Simulation summary

a-Ga$_{2}$O$_{3}$, O atom (bonded to 3 Ga at 1.85 to 1.95 Å), non-defective cell, melt-quench realization 3 by r²SCAN (remark: such values missed their lab check; a learned potential made the glass) -> NQCC C_Q for ¹⁷O 6.07 MHz, quadrupole asymmetry parameter η 0.27
clean Ru(0001), Si atom (in C6H18N3Si; bonded to 3 N, and to Ru of the surface) of reacted SiH(NMe2)3 (split into C6H18N3Si (on Ru) and H (on Ru)), adsorption density 0.99 nm⁻² by RPBE ΔSCF on r2SCAN+rVV10 geometries (remark: not checked against measurements; other products may be lower) -> core-level Si 2p3/2 binding-energy shift (relative to Si bonded to H and 3 N in gaseous SiH(NMe2)3, after adding the adsorbate-free surface's work function) -0.51 eV
amorphous In-Ga-Zn oxide (In:Ga:Zn = 3:1:2), O atom (bonded to 3 In and 1 Zn at 1.91 to 2.24 Å), defect-free, quenched sample 4 by HSE06 on r2SCAN geometries (remark: such values missed their lab check; a learned potential made the glass) -> NQCC C_Q for ¹⁷O 2.50 MHz
amorphous indium gallium zinc oxide with an atomic ratio of In:Ga:Zn = 2:1:3, O atom (bonded to 2 In and 1 Zn; 3.01 Å from the defect) at an O vacancy holding one H (charge -1; as H on metal; the missing O was bonded to 2 In and 1 Zn; nearest metals Zn at 1.8 Å, In at 2.1 Å, In at 2.3 Å, In at 3.3 Å and In at 3.4 Å) by HSE06 on r2SCAN geometries (remark: such values missed their lab check; a learned potential made the glass; metals trap two of the electrons, and in HSE06 such forms are almost never as stable as charge +1; includes a lasting rearrangement of the glass) -> NQCC C_Q for ¹⁷O 5.04 MHz
cubic In$_{2}$O$_{3}$, hydrogen–aluminum complex (H$_{i}$–Al$_{In}$), ground-state structure at each charge state q by HSE (remark: not checked against measurements) -> minimum principal component of the elastic dipole tensor, charge state +1, Fermi level at the valence band maximum (positive for expansion) -10.5 eV, elastic dipole P$_{mid}$ (intermediate eigenvalue, positive for outward expansion of the crystal), charge +1, E$_{F}$ = VBM -8.9 eV, largest elastic dipole eigenvalue at charge +1, Fermi energy at the valence-band maximum (positive if the lattice expands) -6.4 eV
amorphous SiO2 with 1.4 free OH per nm², ligand transfer O* + TiF4 → O-TiF3* + F*, which hands F to a top Si atom (originally bonded to 4 O), 1.45 nm² cell by r2SCAN+rVV10 (remark: one patch of a glass that a learned potential made; the site is in a strained three-membered ring; the surface is metastable, as it has a lower form) -> zero-point vibrational energy correction to the barrier from the adsorbed state 0.01 eV, difference in zero-point vibrational energy between the transition state and the separated reactants 0.05 eV, zero-point energy contribution to the adsorption energy prior to reaction 0.03 eV, ZPE correction to the reaction energy (separated reactants → product) 0.07 eV
clean Si(100)-p(2×2) with buckled dimers, one impact of a neutral 15 eV Ar atom, normal impact, in-plane distance from the aim point 1.79 Å for outermost-layer Si and 0.84 Å for Si at depth 1.4 Å, sample at 0 K, depths referenced to the topmost host atom, negative outward by r2SCAN molecular dynamics (remark: one trajectory, not a mean) -> depth z of the projectile 1.3 fs into the simulation -3.34 Å, depth z of the projectile 8.9 fs into the simulation -2.69 Å, depth z of the projectile 16.6 fs into the simulation -2.04 Å, depth z of the projectile 24.5 fs into the simulation -1.39 Å, depth z of the projectile 33 fs into the simulation -0.75 Å, depth z of the projectile 42.6 fs into the simulation -0.14 Å
electron-impact ion-pair formation of Sn⁺ and S⁻ from gas-phase SnS by B2GP-PLYP-D3(BJ)//ωB97X-D3(BJ) (remark: not checked against measurements) -> 0 K thermochemical threshold energy 9.93 eV
interstitial C at a high-Σ asymmetric grain boundary in bcc W (Σ75, (3 -4 0)/(2 -11 10), 52.2°), MLIP stability rank 96/135 (rank 1 most stable), solute coverage 0.66 atoms/nm² by PBEsol + Landauer transport (remark: the same calculation in r2SCAN missed its lab check on pure metals' clean boundaries) -> solute-induced increase in specific grain boundary resistance 0.017 fΩ m², specific resistance 1.49 fΩ m², average reflection probability R for electrons incident from the (3 -4 0) grain 56.9 %, average reflection probability R for electrons incident from the (2 -11 10) grain 57.5 %, G/A (Landauer) 0.3827 ×10¹⁵ S/m²
MgO in Fm-3m, Hg on Mg's site, in its lowest form at each charge by HSE (remark: not checked against measurements) -> relaxation volume in charge state 0 12.1 Å³, slope of the defect formation energy versus biaxial strain in the (001) plane (tensile positive) for charge state 0 -172 meV/%, strain derivative of the defect formation energy under uniaxial tension along [110], charge state 0 -82 meV/%
orthorhombic Rb$_{2}$Zn$_{5}$Sb$_{4}$ in #63, r2SCAN-relaxed structure, b < a < c by r²SCAN (remark: without dispersion, so weakly bound layers or chains may lie too far apart; its Fermi surface is small, so slight doping could change this greatly; it has a gap, or nearly one, in some functional, so may be no metal) -> average Fermi velocity 4.69 ×10⁵ m/s
the reaction W(CO)6(g) + 2/3 Si3H8(g) → WSi2(s) + 6 CO(g) + 8/3 H2(g) by rev-vdW-DF2 (remark: this method missed its lab check, putting depositions too far uphill) -> electronic contribution to the reaction energy 3.50 eV, ΔG$_{rxn}$ (200 °C, each gas at 1 bar) -1.19 eV, ΔG$_{rxn}$ (300 °C, each gas at 1 bar) -2.07 eV, ΔG$_{rxn}$ (400 °C, each gas at 1 bar) -2.95 eV
amorphous indium gallium zinc oxide with an atomic ratio of In:Ga:Zn = 2:2:1, In atom (bonded to 5 O at 2.02 to 2.27 Å) (the higher in coupling of 2 such), non-defective cell, melt-quench realization 4 by HSE06 on r2SCAN geometries (remark: such values missed their lab check, which had only other elements; a learned potential made the glass) -> ¹¹⁵In nuclear quadrupole coupling constant (C_Q) 302 MHz
aqueous [MoF3(OH)(H2O)2], distorted octahedral, triplet by B3LYP-D4/C-PCM with no outer waters -> highest vibrational wavenumber in the harmonic approximation 3814 1/cm
4H-SiC, vacancy–phosphorus complex (VSi–PC), on the hexagonal site of C and the quasi-cubic site of Si, magnetic moment 1 μB at charge -2 and 0 μB at charge -3, metastable configuration at charge -3 by HISS (remark: the same atoms are lower as another defect; such values missed their lab check) -> emission linewidth at 0 K for hole capture by the -3 charge state 0.40 eV
monoclinic ZrO$_{2}$ in #14, interstitial carbon (C$_{i}$), charge -1, spin 1/2, about C1 symmetry, nucleus: C with 1 O at 1.40 Å and 3 Zr at 2.19 to 2.47 Å, part of the defect and with the most spin by r2SCAN on HSE06 geometries (remark: this charge is never the stable one) -> net spin within the atom's Voronoi cell 0.559 electrons
exchange reaction WF$_{6}$(g) + SiH$_{2}$Cl$_{2}$(g) → WHF$_{5}$(g) + SiHCl$_{2}$F(g) by transition-state theory with Eckart tunneling on ωB97M-V//ωB97X-D3(BJ) (remark: not checked against measurements) -> log₁₀[k$_{∞}$(100 °C)/(cm³ molec⁻¹ s⁻¹)] -29.5, log₁₀[k$_{∞}$(200 °C)/(cm³ molec⁻¹ s⁻¹)] -26.4, log₁₀[k$_{∞}$(300 °C)/(cm³ molec⁻¹ s⁻¹)] -24.3, log₁₀[k$_{∞}$(400 °C)/(cm³ molec⁻¹ s⁻¹)] -22.8
solid Cu2(C6H10)2(C2O4) (C6H10 has SMILES CCC#CCC, C2O4 has SMILES O=C([O-])C(=O)[O-]), molecular crystal, space group P21/c, Z = 2 in the primitive cell by rev-vdW-DF2 (remark: this method missed its lab check on differences between like compounds; this functional's sublimation energies depend on the pseudopotentials) -> static energy of sublimation ΔE$_{sub}$, phonons and molecular vibrations excluded 174.5 kJ/mol, heat of sublimation at 298 K 170.7 kJ/mol, energy required to separate the crystal into isolated molecules frozen at their crystal geometry 183.1 kJ/mol, conformational energy change from the in-crystal to the relaxed gas-phase geometry -8.6 kJ/mol
cleavage of the NbF$_{5}$–PH$_{3}$ bond in gas-phase NbF$_{5}$(PH$_{3}$) by ωB97M-V//ωB97X-D3(BJ) (remark: not checked against measurements) -> bond dissociation energy at 0 K 0.46 eV
bare RuAl(110), Ti atom (in Cl3Ti; bonded to 3 Cl, and to Ru and 2 Al of the surface) of reacted TiCl4 (split into Cl3Ti (on Al and Ru) and Cl (on Al and Ru)), coverage 1.00 per nm² by r2SCAN ΔSCF on r2SCAN+rVV10 geometries (remark: its lab check passed, but had no case like this; its calibration, in a metal, may not carry over; other products may be lower; less sure for a transition metal in a compound) -> Ti 2p3/2 core-level binding energy relative to E$_{F}$ (calibrated against one experimental peak) 454.69 eV
slab model of the tetragonal HfO$_{2}$ (110) surface (P42/nmc, free-standing, 6 cation layers), indexed with a = 3.6 Å, b = 3.6 Å, c = 5.2 Å, O adatoms in a peroxo configuration, 1 per 26 Å² cell on each face by r2SCAN on r2SCAN+rVV10 geometries (remark: not checked against measurements; it may have no barrier to the lower form; the bare film was held to its symmetry; only metastable) -> adsorption energy per O atom as peroxide, relative to the bare film and O$_{2}$ (negative if favorable) -0.124 eV
InGaZnO$_{4}$ in a low-density amorphous state at 5.24 g/cm³, Ga atom (bonded to 4 O; 2.25 Å from the defect) at an O vacancy (charge +2; the missing O was bonded to 2 Ga and 1 Zn; nearest metals Ga at 2.2 Å, Zn at 2.3 Å, Ga at 2.6 Å, Zn at 3.0 Å and Ga at 3.3 Å) by LAK on r2SCAN geometries (remark: such values missed their lab check; a learned potential made the glass; the structure isn't a minimum in HSE06; includes a lasting rearrangement of the glass) -> ⁷¹Ga NMR quadrupolar coupling parameter C_Q 19.1 MHz
wurtzite AlN with Lu on 33.3% of the cation sites, (0001) film at 0% biaxial strain, one quasi-random Al32Lu16N48 cell, lowest unconstrained path found for polarization reversal in 48 formula units by GGA-PBEsol (remark: not checked against measurements) -> polarisation switching barrier 49.7 meV per formula unit
exchange reaction CuCl(g) + SiH(CH$_{3}$)$_{3}$(g) → CuH(g) + SiCl(CH$_{3}$)$_{3}$(g) by transition-state theory with Eckart tunneling on ωB97M-V//ωB97X-D3(BJ) (remark: not checked against measurements; overstated, as the saddle lies below the reactants; the pair may be trapped as a complex) -> log₁₀[k$_{∞}$(100 °C)/(cm³ molec⁻¹ s⁻¹)] -13.8, log₁₀[k$_{∞}$(200 °C)/(cm³ molec⁻¹ s⁻¹)] -13.7, log₁₀[k$_{∞}$(300 °C)/(cm³ molec⁻¹ s⁻¹)] -13.6, log₁₀[k$_{∞}$(400 °C)/(cm³ molec⁻¹ s⁻¹)] -13.6